First-principles data

the gas-phase ion-pair formation e⁻ + (SiMeCl2)2 → CH3SiCl2SiCl2CH2⁺ (rearranged) + H⁻ + e⁻ (parent molecule: 1,1,2,2-tetrachloro-1,2-dimethyldisilane) was studied in B2GP-PLYP-D3(BJ)//ωB97X-D3(BJ) (remark: not checked against measurements), where its thermochemical reaction threshold ΔE(0 K) equals 9.54 eV. the gas-phase dissociative ionization e⁻ + NsBu2 → CH3CHNCH(CH3)CH2CH3 + C2H5⁺ + 2 e⁻ (parent molecule: di-sec-butylaminyl radical) was studied in PBE0-D3(BJ)//ωB97X-D3(BJ) (remark: not checked against measurements), where its thermochemical reaction threshold ΔE(0 K) equals 8.99 eV. the gas-phase dissociative ionization e⁻ + Hf(MeCp)Me → HfMe + MeCp⁺ + 2 e⁻ was studied in B2GP-PLYP-D3(BJ)//ωB97X-D3(BJ) (remark: not checked against measurements; a ground state's spin is unsure), where its thermochemical reaction threshold ΔE(0 K) equals 12.30 eV. the gas-phase ion-pair formation e⁻ + WOCl4(OMe2) → WOCl3(OMe2)⁺ + Cl⁻ + e⁻ was studied in ωB97M-V//ωB97X-D3(BJ) (remark: not checked against measurements), where its thermochemical reaction threshold ΔE(0 K) equals 6.66 eV. the gas-phase dissociative ionization e⁻ + AlBr3(NCMe) → AlBr2(NCMe) + Br⁺ + 2 e⁻ (NCMe: acetonitrile) was studied in B2GP-PLYP-D3(BJ)//ωB97X-D3(BJ) (remark: not checked against measurements), where its thermochemical reaction threshold ΔE(0 K) equals 16.20 eV. the gas-phase dissociative electron attachment e⁻ + SiH2(SMe) → SiH(SMe)⁻ + H was studied in CCSD(T)//ωB97X-D3(BJ) (remark: not checked against measurements), where its thermochemical reaction threshold ΔE(0 K) equals 1.50 eV. Within B2GP-PLYP-D3(BJ)//ωB97X-D3(BJ), the process LuO(g) + e⁻ → Lu⁺(g) + O(g) + 2e⁻ (remark: not checked against measurements) is found to have a thermochemical reaction threshold ΔE(0 K) of 12.01 eV. dissociative electron attachment to gas-phase GeH2Cl2 yielding H⁻ and GeHCl2 was studied in PBE0-D3(BJ)//ωB97X-D3(BJ) (remark: not checked against measurements), where its thermochemical reaction threshold ΔE(0 K) equals 2.68 eV. the gas-phase dissociative ionization e⁻ + SiF(NMe2)3 → SiF(NMe2)2 + NMe2⁺ + 2 e⁻ was studied in PBE0-D3(BJ)//ωB97X-D3(BJ) (remark: not checked against measurements; a ground state's spin is unsure; the ion is taken intact, though it has a lower isomer), where its thermochemical reaction threshold ΔE(0 K) equals 12.80 eV. the In(OH)2 + H⁺ + 2e⁻ channel in the electron ionization of gas-phase InH(OH)2 was studied in PBE0-D3(BJ)//ωB97X-D3(BJ) (remark: not checked against measurements), where its thermochemical reaction threshold ΔE(0 K) equals 16.38 eV. the gas-phase ion-pair formation e⁻ + AlH2(NHtBu) → AlH2⁻ + NHtBu⁺ (rearranged) + e⁻ was studied in ωB97M-V//ωB97X-D3(BJ) (remark: not checked against measurements), where its thermochemical reaction threshold ΔE(0 K) equals 8.24 eV. Within ωB97M-V//ωB97X-D3(BJ), the gas-phase dissociative ionization e⁻ + TiCl3(NHMe) → TiCl3 + NHMe⁺ (rearranged) + 2 e⁻ (remark: not checked against measurements; unsure, as CCSD(T) disagrees) is found to have a thermochemical reaction threshold ΔE(0 K) of 9.00 eV.